DFT results

revPBE predicts that ordered TlCl₀.₅Br₀.₅ (P4/mmm) (remark: doubtful: it includes the strain energy of another functional's geometry) has a formation enthalpy of -0.9 eV atom⁻¹.
DFT-PBEsol gives Ge₂Si₂WZr (C2) a formation enthalpy of -0.4 eV atom⁻¹.
DFT-PBEsol gives CoCu₂Ni (Cmmm) (remark: doubtful: it includes the strain energy of another functional's geometry) a formation enthalpy of 0.2 eV atom⁻¹.
LAK predicts that C₃Hf₂Ta (Immm) (remark: doubtful: it includes the strain energy of another functional's geometry) has a formation enthalpy of -1.0 eV atom⁻¹.
DFT-PBE gives Co₂NiSi₆ (C2/m) (C2/m atomic arrangement) (remark: doubtful: it includes the strain energy of another functional's geometry) a formation enthalpy of -0.4 eV atom⁻¹.
PET-OMat-S (machine-learned potential) gives HgPbSe₂ (P6̄m2) (remark: doubtful: it includes the strain energy of another functional's geometry) a formation enthalpy of -0.2 eV atom⁻¹.
DFT-r2SCAN gives Hf₂O₈TaV (Cmm2) a formation enthalpy of -3.4 eV atom⁻¹.
DFT-PBE predicts that CNbPbSn (P3m1) has a formation enthalpy of 0.7 eV atom⁻¹.
PET-OMat-S (machine-learned potential) predicts that Hf5CuSn3 (P63/mcm) has a formation enthalpy of -0.4 eV atom⁻¹.
DFT-PBE gives C₅Si₄Ti (R3m) a formation enthalpy of -0.2 eV atom⁻¹.
DFT (LDA) gives BrSbSi (P3m1) a formation enthalpy of -0.1 eV atom⁻¹.
vdW-DF-cx predicts that GeNi₂PtSi₂ (Pm) has a formation enthalpy of -0.4 eV atom⁻¹.
DFT-PBE gives Ni₃Pd₃Sn₂ (Pm) a formation enthalpy of -0.3 eV atom⁻¹.
DFT-PBEsol predicts that MgZr2P3Cl (P4/mmm) has a formation enthalpy of -1.1 eV atom⁻¹.
AM05 predicts that rock-salt tin monophosphide has a formation enthalpy of 0.0 eV atom⁻¹.
PBE+U predicts that Ag₅Cr₂Ni₅O₁₂ (C2) has a formation enthalpy of -1.0 eV atom⁻¹.